DFT (PBEsol) predicts that SnPtS4 (P2/m) has a theoretical E_g^dir of 1.011 eV.
Experiment gives bulk MgO (Fm-3m) a band gap of 7.8 eV (direct). HSE06@PBE gives the (11-20) surface of h-BN-type MgO (8.7 Å slab) a theoretical VBM–CBM gap of 4.61 eV.
DFT (PBE) gives Al6SbAs5 (#157) an electron band mass of 0.15 m_e.
DFT (PBE) predicts that the (11-20) surface of Zn2Ca2S3Se (#156) (4.2 Å slab) has a mean distance to the closest neighbouring atom of 2.427 Å, a vertical distance between the film's topmost and bottommost nuclei of 2.487 Å and a shortest interatomic distance of 2.226 Å.
DFT (PBE) predicts that the (010) surface of α-PbO2-type GeO2 (#60) (10.8 Å slab) has a mean distance to the closest neighbouring atom of 1.855 Å, a vertical distance between the film's topmost and bottommost nuclei of 9.845 Å and a shortest interatomic distance of 1.809 Å.
DFT (PBEsol) predicts that a neutral tin self-interstitial in SnTiPb2O6 (#107) (pure-element reservoirs, 30-atom supercell) has an energy of formation of 7.06 eV.
DFT (r2SCAN) gives SnFe3 (#194) a theoretical VBM–CBM gap of 0.00 eV.
PET-MAD-S 1.6+D3(BJ) (machine-learned potential) predicts that Sc3Li2NaN3Cl3 (#8) has a volume of 14.5 A^3/atom.
GW (G0W0@PBE) predicts that Ag4SO (#215) has a theoretical VBM–CBM gap of 1.70 eV.
PET-OMat-S (machine-learned potential) gives NbVN2 (P3m1) a ΔE_f of -0.81 eV atom⁻¹.
DFT (r2SCAN) predicts that Ga substituting for Au in Zr2Au (I4/mmm) (1 in 9) (remark: doubtful: it includes the strain energy of another functional's geometry) has an energy of substitution of 0.48 eV.
DFT (PBE) predicts that Nb3TaN4 (#187) has a N(E) within ~0.4 eV of E_F of 0.110 states/eV per atom.
DFT (r2SCAN) gives copper replacing mercury in HgZnSSe (#25) (1 of 8 replaced) an energy of substitution of 0.29 eV.
DFT (PBE) gives the (110) surface of rock-salt ScN (9.6 Å slab) an EA of 2.93 eV.
HSE06@PBE predicts that W2SSe3 (#187) has a theoretical largest spacing between adjacent energy levels near the Fermi level of 1.010 eV and a theoretical ε(lowest unoccupied) − ε(highest occupied) of 1.010 eV.
SCAN predicts that Al5GaInPAs6 (#8) has a theoretical VBM–CBM gap of 1.53 eV.
r2SCAN+D3(BJ)-ATM gives La3Te2S (I4/mmm) (remark: doubtful: the cell and its end members may not have kept one structure) a ΔH_mix relative to LaTe (Fm-3m) and LaS (Fm-3m) of 62.04 meV per atom.
DFT (PBEsol) predicts that boron replacing silicon in HgCu2SiSe4 (#82) (1 of 4 replaced) has an energy of substitution of 1.16 eV.
r2SCAN+D3(BJ) predicts that an isolated sheet of SiSSe (#156) (thickness of 2 layers) has a cleavage energy of 0.34 J m⁻².
PET-OMat-S (machine-learned potential) predicts that the (100) surface of AgLi2Sb (#63) (4.0 Å slab) has a surface energy of 0.39 J m⁻².
rev-vdW-DF2 gives an isolated sheet of Sb2Se2Te (#160) (thickness of 3 layers) a mean distance to the closest neighbouring atom of 2.930 Å, a vertical distance between the top and bottom atoms of 26.48 Å and an average interlayer distance d of 9.744 Å.
DFT (PBE) gives NiCoSi2 (#25) a N(E) within ~0.2 eV of E_F of 0.370 states/eV per atom, a mean carrier speed at the Fermi energy of 3.928 10⁵ m/s, a spin polarisation of the electronic states near the Fermi level of -30.12 % and a maximum local spin moment of 0.351 Bohr magnetons.
DFT (r2SCAN) predicts that a neutral nitrogen self-interstitial in Al4GaYN6 (#8) (simulation box of 36 atoms) has a total spin moment m_s of the cell of 1 Bohr magnetons and a maximum local spin moment of 0.425 Bohr magnetons.
DFT (r2SCAN) gives La2Zn6Sn3 (P-62m) a ΔE_f of -0.41 eV atom⁻¹.